DFT (r2SCAN) predicts that cubic Ti3Sb (No. 221) has a formation energy of -0.39 eV/atom.
r2SCAN+D3(BJ)-ATM gives V substituting for Sn in BaCu2SnSe4 (Ama2) (1 in 4) (remark: doubtful: it includes the strain energy of another functional's geometry) a substitution energy of -0.63 eV.
hybrid DFT (HSE06) gives the orthorhombic InBr2 (001) surface (No. 52) (5.2 Å thick) a calculated band gap of 3.94 eV.
DFT (LDA) predicts that the point defect Ni_Ge in α-quartz GeO2 (No. 152) (with 11.1% nickel) has a net spin moment of the cell of 4 μB and a largest spin moment on one atom of 1.992 μB.
DFT (PBEsol) predicts that the monoclinic RhRu5 (010) surface (No. 8) (8.1 Å thick) has a work function of 4.54 eV.
vdW-DF3-opt1 gives hexagonal Ti4SbN2S (No. 187) a density of states within about 0.4 eV of the Fermi level of 0.495 states/eV per atom.
hybrid DFT (HSE06) gives In3Al3P2As4 (C222) a calculated widest gap near the Fermi level of 1.918 eV and a calculated gap between filled and empty levels of 1.918 eV.
OFR2 gives the point defect Hg_In in tetragonal InPdMg5 (No. 123) (1 out of 4) a density of states within about 0.4 eV of the Fermi level of 0.365 states/eV per atom.
BEEF-vdW gives the tetragonal AgScTe2 (101) surface (No. 113) (15.1 Å thick) (remark: doubtful: it includes the strain energy of another functional's geometry) a surface energy of 0.45 J/m2.
DFT (PBEsol) gives the monoclinic TaBiO4 (010) surface (No. 8) (3.9 Å thick) a surface energy of 0.53 J/m2.
hybrid DFT (HSE06) gives CaYO4 (Cm) a calculated band gap of 0.00 eV.
DFT (r2SCAN) predicts that the orthorhombic AgPS (100) surface (No. 62) (5.9 Å thick) (remark: doubtful: the gap is so narrow that the bands may be crossed or inverted) has a calculated smallest direct gap of 0.429 eV.
DFT (LDA) predicts that Hg substituting for Li in LiAlPb2O6 (R3) (1 in 4) (remark: doubtful: it includes the strain energy of another functional's geometry) has a substitution energy of 3.46 eV.
PET-OMAD-S (machine-learned potential) gives Mg2Au2Ag3 (C2/m) (remark: without LO-TO splitting) a highest zone-center phonon of 257 cm-1.
DFT (r2SCAN) predicts that monoclinic GaAlRu8TaZr5 (No. 10) has a volume of 16.2 Å³/atom.
M05 gives Re substituting for Mg in wolframite-type MgMoO4 (P2/c) (1 in 4) a net spin moment of the cell of 3 μB and a largest spin moment on one atom of 2.317 μB.